- Sn3Al2BiP2Se4S8I (P1): r²SCAN+rVV10 mass density 3.82 g/cc, cohesive energy 3.59 eV atom⁻¹
- Tm3S2 (R-3m): r²SCAN mass density 8.37 g/cc, density of states at the Fermi level 0.52 per eV per atom
- GaNbSi (I41/amd): r²SCAN mass density 6.86 g/cc, formation energy with respect to competing phases -7 meV/atom, cohesive energy 5.13 eV atom⁻¹, density of states at the Fermi level 0.17 per eV per atom
- CsTaB2O6 (R-3m): r²SCAN mass density 5.01 g/cc, formation energy with respect to competing phases 19 meV/atom, cohesive energy 6.58 eV atom⁻¹
- SnW3Ta4 (Im-3m): r²SCAN+rVV10 mass density 16.81 g/cc, formation energy with respect to competing phases 80 meV/atom, cohesive energy 7.79 eV atom⁻¹, density of states at the Fermi level 0.27 per eV per atom
- Ta4Pd5Sn5 (I-4): r²SCAN mass density 10.35 g/cc, formation energy with respect to competing phases 145 meV/atom, cohesive energy 5.13 eV atom⁻¹
- SrLaNiH5 (P21/c): r²SCAN mass density 4.48 g/cc, formation energy with respect to competing phases 52 meV/atom, cohesive energy 3.30 eV atom⁻¹
- Ta3NbO6F6 (Pm): r²SCAN mass density 5.62 g/cc, cohesive energy 6.50 eV atom⁻¹, density of states at the Fermi level 0.288 per eV per atom